Relaxed structures from a DFT study of SiH3SiHSiH3 adsorbed on Si-terminated tetragonal MoSi2(112) precovered with 5.6 I per nm²

They can include metastable forms and reference structures, such as a clean host or a free molecule. Learned potentials proposed many of the starting structures, and made any amorphous part.

A slab (H7I7Mo24Si63), relaxed in rev-vdW-DF2 with the first 48 atoms held:
101
Lattice="12.8556 0 0 -3.222 9.6417 0 0 0 27.5" pbc="T T F"
Si 3.178 3.18 6
Si 9.606 3.18 6
Si -0.039 6.394 6
Si 6.389 6.394 6
Si 3.172 9.608 6
Si 9.6 9.608 6
Si 5.609 2.397 6.673
Si 12.036 2.397 6.673
Si 2.392 5.611 6.673
Si 8.82 5.611 6.673
Si -0.825 8.825 6.673
Si 5.603 8.825 6.673
Mo 1.581 1.583 7.321
Mo 8.009 1.583 7.321
Mo 4.793 4.797 7.321
Mo 11.22 4.797 7.321
Mo 1.576 8.011 7.321
Mo 8.004 8.011 7.321
Si 3.982 0.769 7.968
Si 10.41 0.769 7.968
Si 0.765 3.983 7.968
Si 7.193 3.983 7.968
Si 3.977 7.197 7.968
Si 10.404 7.197 7.968
Si 3.196 3.199 8.641
Si 9.624 3.199 8.641
Si -0.02 6.413 8.641
Si 6.407 6.413 8.641
Si 3.191 9.627 8.641
Si 9.619 9.627 8.641
Mo 5.597 2.385 9.289
Mo 12.024 2.385 9.289
Mo 2.38 5.599 9.289
Mo 8.808 5.599 9.289
Mo -0.836 8.813 9.289
Mo 5.591 8.813 9.289
Si 1.57 1.571 9.937
Si 7.997 1.571 9.937
Si 4.781 4.785 9.937
Si 11.209 4.785 9.937
Si 1.564 7.999 9.937
Si 7.992 7.999 9.937
Si 4 0.787 10.609
Si 10.428 0.787 10.609
Si 0.784 4.001 10.609
Si 7.212 4.001 10.609
Si 3.995 7.215 10.609
Si 10.423 7.215 10.609
Mo 3.181 9.623 11.228
Mo 9.616 9.636 11.247
Mo 3.202 3.198 11.271
Mo 9.605 3.204 11.261
Mo -0.004 6.404 11.314
Mo 6.409 6.381 11.275
Si -0.8 2.408 11.862
Si 5.558 2.42 11.855
Si 8.82 5.602 11.859
Si 5.567 8.842 11.885
Si -0.838 8.853 11.877
Si 2.391 5.591 11.992
Si 8.107 1.537 12.616
Si 4.867 4.761 12.628
Si 1.659 8.061 12.616
Si 1.577 1.582 12.695
Si 7.984 8.012 12.714
Si 11.236 4.813 12.764
Mo 3.985 0.796 13.148
Mo 10.457 0.797 13.118
Mo 10.375 7.245 13.087
Mo 0.784 3.925 13.169
Mo 4.06 7.215 13.153
Mo 7.276 4.021 13.263
Si 9.669 3.156 13.825
Si -0.185 6.88 13.816
Si 9.571 9.576 13.83
Si 3.163 3.097 13.908
Si 6.439 6.371 13.851
Si 6.179 1.69 14.049
Si 12.051 2.374 14.472
Si 9.071 5.618 14.452
Si 5.952 8.69 14.475
Si 2.916 9.026 14.473
Si -0.994 9.136 14.607
Si 3.524 5.365 14.71
I 0.662 5.359 15.66
I 6.911 3.077 16.042
H 2.148 2.731 16.348
I 2.234 8.87 16.899
H -2.977 9.246 16.925
Si -1.474 9.288 16.936
I 11.65 2.451 16.975
I 9.205 5.807 16.954
I 6.196 8.753 16.956
I 4.128 5.321 17.158
Si 2.437 1.826 17.51
H 3.906 1.858 17.761
H -0.308 6.509 18.288
H 1.731 2.349 18.719
Si -0.812 7.854 18.688
H 0.244 8.526 19.506
H -2.018 7.669 19.554

A slab (H7I7Mo24Si63), relaxed in rev-vdW-DF2 with the first 48 atoms held:
101
Lattice="12.8556 0 0 -3.222 9.6417 0 0 0 27.5" pbc="T T F"
Si 3.178 3.18 6
Si 9.606 3.18 6
Si -0.039 6.394 6
Si 6.389 6.394 6
Si 3.172 9.608 6
Si 9.6 9.608 6
Si 5.609 2.397 6.673
Si 12.036 2.397 6.673
Si 2.392 5.611 6.673
Si 8.82 5.611 6.673
Si -0.825 8.825 6.673
Si 5.603 8.825 6.673
Mo 1.581 1.583 7.321
Mo 8.009 1.583 7.321
Mo 4.793 4.797 7.321
Mo 11.22 4.797 7.321
Mo 1.576 8.011 7.321
Mo 8.004 8.011 7.321
Si 3.982 0.769 7.968
Si 10.41 0.769 7.968
Si 0.765 3.983 7.968
Si 7.193 3.983 7.968
Si 3.977 7.197 7.968
Si 10.404 7.197 7.968
Si 3.196 3.199 8.641
Si 9.624 3.199 8.641
Si -0.02 6.413 8.641
Si 6.407 6.413 8.641
Si 3.191 9.627 8.641
Si 9.619 9.627 8.641
Mo 5.597 2.385 9.289
Mo 12.024 2.385 9.289
Mo 2.38 5.599 9.289
Mo 8.808 5.599 9.289
Mo -0.836 8.813 9.289
Mo 5.591 8.813 9.289
Si 1.57 1.571 9.937
Si 7.997 1.571 9.937
Si 4.781 4.785 9.937
Si 11.209 4.785 9.937
Si 1.564 7.999 9.937
Si 7.992 7.999 9.937
Si 4 0.787 10.609
Si 10.428 0.787 10.609
Si 0.784 4.001 10.609
Si 7.212 4.001 10.609
Si 3.995 7.215 10.609
Si 10.423 7.215 10.609
Mo 3.209 3.197 11.244
Mo 9.609 3.2 11.248
Mo -0.038 6.405 11.255
Mo 6.412 6.391 11.283
Mo 3.2 9.632 11.252
Mo 9.616 9.607 11.268
Si 5.609 2.401 11.871
Si 12.016 2.388 11.925
Si 2.408 5.604 11.851
Si 8.751 5.662 11.867
Si -0.835 8.825 11.868
Si 5.622 8.833 11.876
Si 8.041 1.618 12.602
Si -1.475 4.741 12.576
Si 1.587 1.577 12.747
Si 4.796 4.776 12.72
Si 1.58 7.994 12.729
Si 8.045 8.028 12.774
Mo 4.016 0.779 13.101
Mo 0.844 3.999 13.132
Mo 3.98 7.226 13.092
Mo 10.434 0.793 13.172
Mo -2.372 7.259 13.234
Mo 7.217 3.929 13.278
Si 3.215 3.122 13.836
Si 0.051 6.321 13.845
Si 6.281 6.65 13.826
Si 3.19 9.566 13.816
Si 9.645 9.598 13.851
Si 9.519 4.895 13.974
Si 2.62 5.521 14.441
Si -0.437 8.7 14.446
Si 5.674 2.208 14.49
Si 9.362 2.632 14.505
Si 5.518 8.961 14.522
Si -0.518 2.245 14.558
I 6.633 5.154 15.823
I 10.052 6.442 15.956
H 1.568 2.116 16.663
Si 0.075 2.194 16.875
I 2.636 5.479 16.939
I 5.399 2.029 16.992
I 9.287 2.695 17.035
I -0.195 8.638 16.951
I 5.329 8.571 16.997
H 8.752 8.769 17.205
H -0.65 5.258 17.855
Si 12.276 0.287 18.094
Si -0.33 3.921 18.43
H 11.07 0.59 18.918
H -2.686 9.552 19.019
H 11.399 3.497 19.317
H 0.891 4.029 19.289

A slab (H7I7Mo24Si63), relaxed in rev-vdW-DF2 with the first 48 atoms held:
101
Lattice="12.8556 0 0 -3.222 9.6417 0 0 0 27.5" pbc="T T F"
Si 3.178 3.18 6
Si 9.606 3.18 6
Si -0.039 6.394 6
Si 6.389 6.394 6
Si 3.172 9.608 6
Si 9.6 9.608 6
Si 5.609 2.397 6.673
Si 12.036 2.397 6.673
Si 2.392 5.611 6.673
Si 8.82 5.611 6.673
Si -0.825 8.825 6.673
Si 5.603 8.825 6.673
Mo 1.581 1.583 7.321
Mo 8.009 1.583 7.321
Mo 4.793 4.797 7.321
Mo 11.22 4.797 7.321
Mo 1.576 8.011 7.321
Mo 8.004 8.011 7.321
Si 3.982 0.769 7.968
Si 10.41 0.769 7.968
Si 0.765 3.983 7.968
Si 7.193 3.983 7.968
Si 3.977 7.197 7.968
Si 10.404 7.197 7.968
Si 3.196 3.199 8.641
Si 9.624 3.199 8.641
Si -0.02 6.413 8.641
Si 6.407 6.413 8.641
Si 3.191 9.627 8.641
Si 9.619 9.627 8.641
Mo 5.597 2.385 9.289
Mo 12.024 2.385 9.289
Mo 2.38 5.599 9.289
Mo 8.808 5.599 9.289
Mo -0.836 8.813 9.289
Mo 5.591 8.813 9.289
Si 1.57 1.571 9.937
Si 7.997 1.571 9.937
Si 4.781 4.785 9.937
Si 11.209 4.785 9.937
Si 1.564 7.999 9.937
Si 7.992 7.999 9.937
Si 4 0.787 10.609
Si 10.428 0.787 10.609
Si 0.784 4.001 10.609
Si 7.212 4.001 10.609
Si 3.995 7.215 10.609
Si 10.423 7.215 10.609
Mo 3.208 3.197 11.244
Mo 9.609 3.2 11.248
Mo -0.038 6.405 11.255
Mo 6.412 6.391 11.282
Mo 3.2 9.632 11.253
Mo 9.616 9.607 11.267
Si 5.609 2.4 11.871
Si 12.016 2.387 11.925
Si 2.408 5.604 11.851
Si 8.751 5.662 11.867
Si -0.835 8.825 11.867
Si 5.622 8.833 11.876
Si 8.041 1.618 12.602
Si -1.475 4.741 12.577
Si 1.587 1.577 12.747
Si 4.796 4.776 12.721
Si 1.58 7.994 12.73
Si 8.044 8.028 12.774
Mo 4.017 0.778 13.102
Mo 0.844 3.999 13.132
Mo 3.98 7.225 13.092
Mo 10.434 0.793 13.172
Mo -2.372 7.259 13.234
Mo 7.216 3.929 13.278
Si 3.215 3.123 13.836
Si 0.051 6.321 13.845
Si 6.281 6.649 13.826
Si 3.19 9.566 13.816
Si 9.645 9.598 13.85
Si 9.519 4.895 13.974
Si 2.619 5.522 14.441
Si -0.438 8.7 14.447
Si 5.673 2.208 14.49
Si 9.363 2.632 14.505
Si 5.518 8.961 14.522
Si -0.518 2.244 14.558
I 6.633 5.154 15.823
I 10.049 6.443 15.956
H 1.569 2.12 16.663
Si 0.076 2.195 16.874
I 2.636 5.484 16.939
I 5.399 2.029 16.992
I 9.287 2.696 17.035
I -0.199 8.64 16.951
I 5.338 8.571 16.998
H 8.772 8.763 17.227
H -0.647 5.261 17.85
Si 12.283 0.293 18.104
Si -0.33 3.924 18.427
H 11.073 0.595 18.922
H -2.679 9.577 19.036
H 11.397 3.502 19.313
H 0.89 4.03 19.287

A slab (I7Mo24Si60), relaxed in rev-vdW-DF2 with the first 48 atoms held:
91
Lattice="12.8556 0 0 -3.222 9.6417 0 0 0 27.5" pbc="T T F"
Si 3.178 3.18 6
Si 9.606 3.18 6
Si -0.039 6.394 6
Si 6.389 6.394 6
Si 3.172 9.608 6
Si 9.6 9.608 6
Si 5.609 2.397 6.673
Si 12.036 2.397 6.673
Si 2.392 5.611 6.673
Si 8.82 5.611 6.673
Si -0.825 8.825 6.673
Si 5.603 8.825 6.673
Mo 1.581 1.583 7.321
Mo 8.009 1.583 7.321
Mo 4.793 4.797 7.321
Mo 11.22 4.797 7.321
Mo 1.576 8.011 7.321
Mo 8.004 8.011 7.321
Si 3.982 0.769 7.968
Si 10.41 0.769 7.968
Si 0.765 3.983 7.968
Si 7.193 3.983 7.968
Si 3.977 7.197 7.968
Si 10.404 7.197 7.968
Si 3.196 3.199 8.641
Si 9.624 3.199 8.641
Si -0.02 6.413 8.641
Si 6.407 6.413 8.641
Si 3.191 9.627 8.641
Si 9.619 9.627 8.641
Mo 5.597 2.385 9.289
Mo 12.024 2.385 9.289
Mo 2.38 5.599 9.289
Mo 8.808 5.599 9.289
Mo -0.836 8.813 9.289
Mo 5.591 8.813 9.289
Si 1.57 1.571 9.937
Si 7.997 1.571 9.937
Si 4.781 4.785 9.937
Si 11.209 4.785 9.937
Si 1.564 7.999 9.937
Si 7.992 7.999 9.937
Si 4 0.787 10.609
Si 10.428 0.787 10.609
Si 0.784 4.001 10.609
Si 7.212 4.001 10.609
Si 3.995 7.215 10.609
Si 10.423 7.215 10.609
Mo 9.606 3.203 11.247
Mo 3.201 9.628 11.246
Mo 3.195 3.197 11.255
Mo -0.035 6.403 11.269
Mo 6.409 6.385 11.27
Mo 9.618 9.605 11.26
Si 5.612 2.403 11.871
Si 12.015 2.396 11.857
Si 2.412 5.604 11.856
Si 8.751 5.657 11.858
Si -0.828 8.828 11.86
Si 5.624 8.82 11.865
Si 8.04 1.605 12.612
Si -1.495 4.76 12.593
Si 1.608 1.57 12.749
Si 4.8 4.772 12.727
Si 1.589 8.003 12.736
Si 8.028 8.016 12.787
Mo 4.025 0.782 13.104
Mo 3.995 7.215 13.103
Mo 10.442 0.803 13.158
Mo 0.833 4.012 13.174
Mo -2.378 7.267 13.227
Mo 7.225 3.928 13.296
Si 6.314 6.577 13.843
Si 3.217 9.538 13.813
Si -3.198 9.606 13.839
Si 3.243 3.141 13.851
Si 0.051 6.374 13.856
Si 9.486 4.963 14.008
Si -0.653 2.337 14.312
Si -0.53 8.774 14.439
Si 5.767 2.136 14.488
Si 9.408 2.682 14.483
Si 2.595 5.549 14.472
Si 5.617 8.893 14.502
I 6.542 5.055 15.873
I 9.903 6.583 15.976
I -0.632 9.112 16.93
I 5.733 1.802 16.991
I 9.802 2.74 17.009
I 2.412 5.514 16.973
I 5.595 8.591 16.991
